compound; symmetry; system; method; result
HfCoSi; Pnma; -; WC; N(E) within ~0.4 eV of E_F 0.676 states/eV per atom
Sr2YO3; P-3m1; P-3m1 order with 17% unlike pairs; DFT (PBEsol); "N(E) within ~0.4 eV of E_F 0.197 states/eV per atom; modulus of rigidity (Hill average) 68.73 GPa; polycrystalline Young's modulus (Hill) 170.9 GPa; elastic stiffness coefficient c11 195.1 GPa; elastic stiffness coefficient c12 64.39 GPa; elastic stiffness coefficient c13 69.17 GPa"